crystal  symmetry  functional  V/N [Å^3/atom]
YPt5AlGa  Fmm2  GGA-PBEsol  15.6